First-principles data

Task: estimate the HSE result for Fr2RbCoF6 (space group Immm, no. 71).
Answer: calculated band gap 4.06 eV

Task: estimate the r²SCAN result for CrMn2B4 (space group Immm).
Answer: log moment slope with log volume 2.72 and hydrostatic bulk modulus 209 GPa

Q: What does r2SCAN+U give for CaMo2O2(PO4)2 (space group C2/c)?
A: The volume is 12.0 Å³ per atom.

Q: What does HSE give for CoGaRhS4 (space group P4122)?
A: The calculated band gap is 0.73 eV.